{"compound": "Y₂TaNbSi₂", "space_group": "P4̄m2", "system": "V_Y⁰, supercell of 24 atoms", "method": "PBEsol", "D(E) averaged from about 0.4 eV below to about 0.4 eV above E_F [states/eV per atom]": 0.702}
{"compound": "Ta₂W₃S₅Se₅", "space_group": "Cm", "system": "P_Se (site 1 of 5), 1/15 substitution", "method": "TM", "D(E) averaged from about 0.4 eV below to about 0.4 eV above E_F [states/eV per atom]": 0.325}
{"compound": "Ta2AlC MAX phase", "space_group": "P63/mmc", "system": "Zr substituting for Ta, 25% Zr", "method": "r2SCAN", "D(E) averaged from about 0.4 eV below to about 0.4 eV above E_F [states/eV per atom]": 0.315}
{"compound": "Ca₂Pd₆Sn", "space_group": "P3̄", "system": "Ca_Pd⁰, supercell of 27 atoms", "method": "PBEsol", "D(E) averaged from about 0.4 eV below to about 0.4 eV above E_F [states/eV per atom]": 0.405}
{"compound": "Ti₂V₃C₄", "space_group": "C2/m", "system": "Mn_V (6-fold site), 1/9 substitution", "method": "r2SCAN", "D(E) averaged from about 0.4 eV below to about 0.4 eV above E_F [states/eV per atom]": 0.435, "spin polarization near the Fermi level [%]": 4.63, "M_tot per cell [μ_B]": 2.151, "largest local magnetic moment (spin contribution) [μ_B]": 2.414}
{"compound": "Mg2TaAlB8", "space_group": "P6/mmm", "method": "revTPSS", "D(E) averaged from about 0.4 eV below to about 0.4 eV above E_F [states/eV per atom]": 0.155}
{"compound": "SrMgHg₂Al₂", "space_group": "C2/m", "method": "PBEsol", "D(E) averaged from about 0.4 eV below to about 0.4 eV above E_F [states/eV per atom]": 0.394}
{"compound": "Ta₃W₁₃", "space_group": "Amm2", "system": "Nb_Ta (next to 2 Ta and 6 W), 1/6 substitution", "method": "r²SCAN+SOC", "D(E) averaged from about 0.4 eV below to about 0.4 eV above E_F [states/eV per atom]": 0.350}
{"compound": "Hf₂TaNbGe₂", "space_group": "Immm", "system": "Ti_Hf, 1/10 substitution", "method": "PBEsol", "D(E) averaged from about 0.4 eV below to about 0.4 eV above E_F [states/eV per atom]": 0.484}
{"compound": "Au₇Ag₅", "space_group": "C2/m", "method": "PBEsol", "remark": "doubtful", "D(E) averaged from about 0.4 eV below to about 0.4 eV above E_F [states/eV per atom]": 0.261}
{"compound": "Mg₄NiCu", "space_group": "P4/mcc", "method": "M11-L", "D(E) averaged from about 0.4 eV below to about 0.4 eV above E_F [states/eV per atom]": 0.384}
{"compound": "Ti₂Pt₉Ge", "space_group": "P4/mmm", "system": "Ti_Pt⁰ (site 2 of 4), supercell of 24 atoms", "method": "r²SCAN+D3(BJ)-ATM", "D(E) averaged from about 0.4 eV below to about 0.4 eV above E_F [states/eV per atom]": 0.594}
{"compound": "PtAuGa2", "space_group": "P-3m1", "system": "Cu substituting for Au, 1 in 9", "method": "HSE06", "D(E) averaged from about 0.4 eV below to about 0.4 eV above E_F [states/eV per atom]": 0.313}
{"compound": "Y₂Ir₄RhB₄", "space_group": "Fmmm", "method": "HSE06", "D(E) averaged from about 0.4 eV below to about 0.4 eV above E_F [states/eV per atom]": 0.215}
{"compound": "SrAgIn2", "space_group": "Cmcm", "system": "neutral Sr vacancy, 32-atom cell", "method": "r²SCAN+SOC", "D(E) averaged from about 0.4 eV below to about 0.4 eV above E_F [states/eV per atom]": 0.390}
{"compound": "HfNb₄MoN₆", "space_group": "R3", "system": "C_N (site 1 of 2), 1/24 substitution", "method": "HSE06", "D(E) averaged from about 0.4 eV below to about 0.4 eV above E_F [states/eV per atom]": 0.169}
{"compound": "CsKPb₂Bi₂", "space_group": "Cm", "method": "SOGGA", "D(E) averaged from about 0.4 eV below to about 0.4 eV above E_F [states/eV per atom]": 0.175}
{"compound": "MAX-phase Mo₂GaC", "system": "Li_Ga, 1/8 substitution", "method": "r²SCAN+rVV10", "D(E) averaged from about 0.4 eV below to about 0.4 eV above E_F [states/eV per atom]": 0.510}
{"compound": "Rh₄Al₃GaGe₂", "space_group": "Cm", "method": "PBEsol", "D(E) averaged from about 0.4 eV below to about 0.4 eV above E_F [states/eV per atom]": 0.432, "alloy formation enthalpy from the P3̄m1 parent compounds Rh₂Ga₂Ge and Rh₂Al₂Ge [meV atom⁻¹]": -1.411}
{"compound": "HfNb₃C₂N₂", "space_group": "Cm", "method": "mBEEF", "D(E) averaged from about 0.4 eV below to about 0.4 eV above E_F [states/eV per atom]": 0.357}
{"compound": "Ti₂S₂SeTe", "space_group": "Pm", "method": "OFR2", "D(E) averaged from about 0.4 eV below to about 0.4 eV above E_F [states/eV per atom]": 0.600}
{"compound": "Hf₂CoNiSi₂Ge₂", "space_group": "Pm", "method": "HSE06", "D(E) averaged from about 0.4 eV below to about 0.4 eV above E_F [states/eV per atom]": 0.300, "alloy formation enthalpy from the Pm parent compounds Hf₂CoNiSi₄ and Hf₂CoNiGe₄ [meV atom⁻¹]": 11.65}
{"compound": "Sc₂Ir₅B₄", "space_group": "Fmmm", "system": "V_B⁰, supercell of 33 atoms", "method": "HSEsol", "D(E) averaged from about 0.4 eV below to about 0.4 eV above E_F [states/eV per atom]": 0.181}
{"compound": "Zr₂PdAu₃", "space_group": "P4mm", "method": "r²SCAN-L", "D(E) averaged from about 0.4 eV below to about 0.4 eV above E_F [states/eV per atom]": 0.438}